According to DFT-LDA, SnKH3 in Pm-3m has a cell volume per atom of 14.6 A^3/atom.